We ran ωB97X-D3(BJ) on gaseous Bi(SiH3)3 (name: tris(silyl)bismuth) and found that its Bi-Si distance (center to ligand) is 2.598 Å and its Si-Bi-Si angle is 86 degrees.